## hexagonal NaY₄C₃ (P6₃/mmc)
r2SCAN results
remark: the magnetic order is undecided
total magnetic moment per atom: 0.08 Bohr magnetons per atom